| compound | symmetry | case | method | remark | result |
|---|---|---|---|---|---|
| CdF7RbZr | Cmcm, no. 63 | mobile electrons | HSE06 + SOC | - | Seebeck coefficient at 900 K (doping 1e+21 per cm³) -49 μV/K |
| InGaAlSb3 | Imm2 | holes | HSE06 + SOC | - | Seebeck coefficient at 900 K (doping 1e+21 per cm³) 70 μV/K |
| CaCuScSeTe2 | Cmcm, no. 63 | mobile electrons | r2SCAN + SOC | The undoped crystal's own electrons and holes change the coefficient by 10 μV/K or more up to 10¹⁸ per cm³ at 600 K and up to 10¹⁹ at 900 K, and the second set's often at heavier doping and lower temperature too. Those values, of which some even have their sign reversed, hang on the gap, and on giving electrons and holes the same relaxation time. r2SCAN usually makes a gap too narrow. HSE06 gives these bands a gap of 0.84 eV | Seebeck coefficient at 900 K (doping 1e+18 per cm³) 2 μV/K |
| zinc(II) sulfide | P3m1, no. 156 | hole transport | HSE06 + SOC | - | Seebeck coefficient at 900 K (doping 1e+18 per cm³) 722 μV/K; Seebeck coefficient at 900 K (doping 1e+19 per cm³) 524 μV/K; Seebeck coefficient at 900 K (doping 1e+20 per cm³) 329 μV/K; Seebeck coefficient at 900 K (doping 1e+21 per cm³) 151 μV/K |
| copper magnesium tin selenide | P-42m, no. 111 | hole transport | HSE06 + SOC | - | Seebeck coefficient at 900 K (doping 1e+18 per cm³) -113 μV/K; Seebeck coefficient at 900 K (doping 1e+19 per cm³) 202 μV/K; Seebeck coefficient at 900 K (doping 1e+20 per cm³) 308 μV/K; Seebeck coefficient at 900 K (doping 1e+21 per cm³) 153 μV/K |
| rubidium tetraperoxotantalate | I-42m, no. 121 | mobile electrons | HSE06 + SOC | - | Seebeck coefficient at 900 K (doping 1e+18 per cm³) -776 μV/K; Seebeck coefficient at 900 K (doping 1e+19 per cm³) -578 μV/K; Seebeck coefficient at 900 K (doping 1e+20 per cm³) -381 μV/K; Seebeck coefficient at 900 K (doping 1e+21 per cm³) -194 μV/K |
| 27R-carborundum | - | hole transport | HSE06 + SOC | - | Seebeck coefficient at 900 K (doping 1e+21 per cm³) 155 μV/K |
| hexagonal lanthanum(III) chloride | - | mobile electrons | HSE06 + SOC | - | Seebeck coefficient at 900 K (doping 1e+18 per cm³) -690 μV/K; Seebeck coefficient at 900 K (doping 1e+19 per cm³) -492 μV/K; Seebeck coefficient at 900 K (doping 1e+20 per cm³) -298 μV/K; Seebeck coefficient at 900 K (doping 1e+21 per cm³) -138 μV/K |
| BiSbTe3 | P21/m | holes | r2SCAN + SOC | The undoped crystal's own electrons and holes change the coefficient by 10 μV/K or more up to 10¹⁸ per cm³ at 300 K, up to 10²⁰ at 600 K and up to 10²⁰ at 900 K, and the second set's often at heavier doping and lower temperature too. Those values, of which some even have their sign reversed, hang on the gap, and on giving electrons and holes the same relaxation time. r2SCAN usually makes a gap too narrow. HSE06 gives these bands a gap of 0.33 eV | Seebeck coefficient at 900 K (doping 1e+19 per cm³) -2 μV/K |
| Au2HfTe3 | C2/m, no. 12 | hole transport | r2SCAN + SOC | The undoped crystal's own electrons and holes change the coefficient by 10 μV/K or more up to 10¹⁹ per cm³ at 600 K and up to 10²⁰ at 900 K, and the second set's often at heavier doping and lower temperature too. Those values, of which some even have their sign reversed, hang on the gap, and on giving electrons and holes the same relaxation time. r2SCAN usually makes a gap too narrow. HSE06 gives these bands a gap of 0.71 eV | Seebeck coefficient at 900 K (doping 1e+19 per cm³) 25 μV/K |
| D023 HfAl3 | I4/mmm | holes | r2SCAN + SOC | The undoped crystal's own electrons and holes change the coefficient by 10 μV/K or more up to 10²¹ per cm³ at 300 K, up to 10²¹ at 600 K and up to 10²¹ at 900 K, and the second set's often at heavier doping and lower temperature too. Those values, of which some even have their sign reversed, hang on the overlap, and on giving electrons and holes the same relaxation time | Seebeck coefficient at 900 K (doping 1e+18 per cm³) -3 μV/K; Seebeck coefficient at 900 K (doping 1e+19 per cm³) -3 μV/K; Seebeck coefficient at 900 K (doping 1e+20 per cm³) -3 μV/K |
| AgAsSnTe3 | P21/m, no. 11 | hole transport | r2SCAN + SOC | The undoped crystal's own electrons and holes change the coefficient by 10 μV/K or more up to 10¹⁹ per cm³ at 600 K and up to 10²⁰ at 900 K, and the second set's often at heavier doping and lower temperature too. Those values, of which some even have their sign reversed, hang on the gap, and on giving electrons and holes the same relaxation time. r2SCAN usually makes a gap too narrow. HSE06 gives these bands a gap of 0.53 eV | Seebeck coefficient at 900 K (doping 1e+18 per cm³) -87 μV/K; Seebeck coefficient at 900 K (doping 1e+19 per cm³) -39 μV/K |
| F2GeO | Pnna, no. 52 | mobile electrons | r2SCAN + SOC | - | Seebeck coefficient at 900 K (doping 1e+21 per cm³) -57 μV/K |
| Pb2(C2O4)Cl2 | C2/m | holes | HSE06 + SOC | - | Seebeck coefficient at 900 K (doping 1e+18 per cm³) 812 μV/K; Seebeck coefficient at 900 K (doping 1e+19 per cm³) 614 μV/K; Seebeck coefficient at 900 K (doping 1e+20 per cm³) 416 μV/K; Seebeck coefficient at 900 K (doping 1e+21 per cm³) 219 μV/K |
| SSb2Sn2Te4 | P-3m1, no. 164 | mobile electrons | HSE06 + SOC | - | Seebeck coefficient at 900 K (doping 1e+18 per cm³) 2 μV/K |
| CHf2Tl | P63/mmc, no. 194 | mobile electrons | HSE06 + SOC | - | Seebeck coefficient at 900 K (doping 1e+18 per cm³) 8 μV/K; Seebeck coefficient at 900 K (doping 1e+19 per cm³) 8 μV/K; Seebeck coefficient at 900 K (doping 1e+20 per cm³) 8 μV/K; Seebeck coefficient at 900 K (doping 1e+21 per cm³) 5 μV/K |
| SrGa12O19 | P63/mmc | holes | HSE06 | - | Seebeck coefficient at 900 K (doping 1e+18 per cm³) 785 μV/K; Seebeck coefficient at 900 K (doping 1e+19 per cm³) 587 μV/K; Seebeck coefficient at 900 K (doping 1e+20 per cm³) 389 μV/K; Seebeck coefficient at 900 K (doping 1e+21 per cm³) 193 μV/K |
| AgCuIn2Se4 | I-42m | holes | HSE06 + SOC | - | Seebeck coefficient at 900 K (doping 1e+18 per cm³) 18 μV/K; Seebeck coefficient at 900 K (doping 1e+19 per cm³) 462 μV/K; Seebeck coefficient at 900 K (doping 1e+20 per cm³) 295 μV/K; Seebeck coefficient at 900 K (doping 1e+21 per cm³) 139 μV/K |
| cubic TiS2 | Fd-3m | electrons | HSE06 + SOC | - | Seebeck coefficient at 900 K (doping 1e+18 per cm³) -35 μV/K |
| AuBaSe3 | P21/m, no. 11 | hole transport | r2SCAN + SOC | The undoped crystal's own electrons and holes change the coefficient by 10 μV/K or more up to 10²¹ per cm³ at 300 K, up to 10²¹ at 600 K and up to 10²¹ at 900 K, and the second set's often at heavier doping and lower temperature too. Those values, of which some even have their sign reversed, hang on the overlap, and on giving electrons and holes the same relaxation time. r2SCAN can close a real gap. HSE06 gives these bands no gap | Seebeck coefficient at 900 K (doping 1e+21 per cm³) -12 μV/K |
| O7Pb3Ti2 | I4/mmm, no. 139 | mobile electrons | HSE06 + SOC | - | Seebeck coefficient at 900 K (doping 1e+18 per cm³) -690 μV/K; Seebeck coefficient at 900 K (doping 1e+19 per cm³) -492 μV/K; Seebeck coefficient at 900 K (doping 1e+20 per cm³) -296 μV/K; Seebeck coefficient at 900 K (doping 1e+21 per cm³) -133 μV/K |
| AlBaCaF7 | P2/c, no. 13 | mobile electrons | HSE06 + SOC | - | Seebeck coefficient at 900 K (doping 1e+18 per cm³) -551 μV/K; Seebeck coefficient at 900 K (doping 1e+19 per cm³) -354 μV/K; Seebeck coefficient at 900 K (doping 1e+20 per cm³) -168 μV/K |
| O6PbTi2 | C2/m, no. 12 | hole transport | HSE06 + SOC | - | Seebeck coefficient at 900 K (doping 1e+18 per cm³) 803 μV/K; Seebeck coefficient at 900 K (doping 1e+19 per cm³) 604 μV/K; Seebeck coefficient at 900 K (doping 1e+20 per cm³) 406 μV/K; Seebeck coefficient at 900 K (doping 1e+21 per cm³) 214 μV/K |
| ordered Ba0.2Sr0.8Te | I4/mmm, no. 139 | hole transport | HSE06 + SOC | - | Seebeck coefficient at 900 K (doping 1e+18 per cm³) 610 μV/K; Seebeck coefficient at 900 K (doping 1e+19 per cm³) 412 μV/K; Seebeck coefficient at 900 K (doping 1e+20 per cm³) 222 μV/K; Seebeck coefficient at 900 K (doping 1e+21 per cm³) 82 μV/K |
| marcasite FeTe2 | Pnnm | electrons | HSE06 + SOC | - | Seebeck coefficient at 900 K (doping 1e+18 per cm³) -556 μV/K; Seebeck coefficient at 900 K (doping 1e+19 per cm³) -631 μV/K; Seebeck coefficient at 900 K (doping 1e+20 per cm³) -437 μV/K; Seebeck coefficient at 900 K (doping 1e+21 per cm³) -248 μV/K |
| C11H9CuIN3O | P-1 | holes | r2SCAN + SOC | The undoped crystal's own electrons and holes change the coefficient by 10 μV/K or more up to 10¹⁹ per cm³ at 900 K, and the second set's often at heavier doping and lower temperature too. Those values, of which some even have their sign reversed, hang on the gap, and on giving electrons and holes the same relaxation time. r2SCAN usually makes a gap too narrow. HSE06 gives these bands a gap of 2.62 eV; The holes are so heavy that they may hop rather than move in bands, which the calculation assumes | Seebeck coefficient at 900 K (doping 1e+19 per cm³) 223 μV/K; Seebeck coefficient at 900 K (doping 1e+21 per cm³) 164 μV/K |
| Pt3Sb | I4/mmm | electrons | HSE06 + SOC | - | Seebeck coefficient at 900 K (doping 1e+20 per cm³) -4 μV/K |
| 4H-germanium | P63/mmc, no. 194 | mobile electrons | HSE06 + SOC | - | Seebeck coefficient at 900 K (doping 1e+18 per cm³) -387 μV/K; Seebeck coefficient at 900 K (doping 1e+19 per cm³) -396 μV/K; Seebeck coefficient at 900 K (doping 1e+20 per cm³) -242 μV/K; Seebeck coefficient at 900 K (doping 1e+21 per cm³) -106 μV/K |
| BaNiN3 | C2/m | electrons | HSE06 + SOC | - | Seebeck coefficient at 900 K (doping 1e+18 per cm³) -797 μV/K; Seebeck coefficient at 900 K (doping 1e+19 per cm³) -602 μV/K; Seebeck coefficient at 900 K (doping 1e+20 per cm³) -404 μV/K; Seebeck coefficient at 900 K (doping 1e+21 per cm³) -212 μV/K |
| FePS | P21/c | electrons | HSE06 + SOC | - | Seebeck coefficient at 900 K (doping 1e+18 per cm³) -645 μV/K; Seebeck coefficient at 900 K (doping 1e+19 per cm³) -561 μV/K; Seebeck coefficient at 900 K (doping 1e+20 per cm³) -365 μV/K; Seebeck coefficient at 900 K (doping 1e+21 per cm³) -183 μV/K |
| vacancy-ordered double perovskite Cs2I6Pd | - | hole transport | HSE06 + SOC | - | Seebeck coefficient at 900 K (doping 1e+18 per cm³) -154 μV/K; Seebeck coefficient at 900 K (doping 1e+19 per cm³) -83 μV/K; Seebeck coefficient at 900 K (doping 1e+20 per cm³) 296 μV/K; Seebeck coefficient at 900 K (doping 1e+21 per cm³) 184 μV/K |
| tetragonal potassium hydrogen fluoride | - | hole transport | HSE06 + SOC | The holes are so heavy that they may hop rather than move in bands, which the calculation assumes | Seebeck coefficient at 900 K (doping 1e+18 per cm³) 935 μV/K; Seebeck coefficient at 900 K (doping 1e+19 per cm³) 736 μV/K; Seebeck coefficient at 900 K (doping 1e+20 per cm³) 538 μV/K; Seebeck coefficient at 900 K (doping 1e+21 per cm³) 339 μV/K |